{"formula": "Mg2Zn2S3Se", "sg": "No. 156", "xc": "PBEsol", "calculated electronic band gap [eV]": 1.79}
{"formula": "SrSc2TiO6", "sg": "No. 146", "xc": "GW (G0W0 from PBE)", "calculated direct band gap [eV]": 5.445}